| compound | symmetry | system | method | remark | result |
|---|---|---|---|---|---|
| InGaWO6 | P-31c, No. 163 | - | GGA-PBEsol | - | shear modulus (VRH average) 71.98 GPa; E_Hill 189.3 GPa; second-order elastic constant C11 311.6 GPa; second-order elastic constant C12 148.7 GPa; second-order elastic constant C13 114.7 GPa |
| SrCd6As2 | P4/mmm, No. 123 | at 3 GPa | HSE06 hybrid DFT | - | calculated electronic band gap 0.0 eV |
| C12H4F4Cl2Se2 | P-1 | -1% uniaxial strain along [010] | HSE06+D3 | - | calculated electronic band gap 2.6 eV |
| SrMnCdP | P4/nmm, No. 129 | - | GGA-PBEsol | without LO-TO splitting | highest optical phonon frequency at Γ 361 1/cm |
| CH4N2Se | P-421m, No. 113 | +3% (001) biaxial strain | vdW-DF3-opt2 | - | calculated minimum direct energy gap 3.520 eV |
| CoNi2Ag3In6 | Pm, No. 6 | - | SevenNet-0 (machine-learned potential) | without LO-TO splitting | highest optical phonon frequency at Γ 211 1/cm |
| Sr2Ca2Sb2Se | I4/mmm | on the lattice of Sr2Ca2Sb2S | HSE06 hybrid DFT | - | conduction-band effective mass 0.27 m0 |
| Sc2Cr2CSi2 | C2/m, No. 12 | at 12 GPa | SCAN+rVV10 | - | density of electronic states g(E) within roughly 0.2 eV on either side of the Fermi level 0.313 states/eV per atom |